DFT results

## tetragonal Al₂As₃Ga (I4̄m2, No. 119), (100) surface, 10.1 Å film
HSE06 results
ionization potential: 5.6 eV

## RhCo (P-6m2), (11-20) surface, 8.0 Å film
RPBE results
net moment: 1.4 μB per atom

## IrTe₂ (iridium ditelluride), slab model of the (100) surface, about 10 Å thick, with Se for the outermost Te
PBEsol results
work function: 5.2 eV

## InGaTe2 (P4/mmm), neutral Ga vacancy, 32-atom cell, from the pure elements
r2SCAN results
defect formation energy: 0.3 eV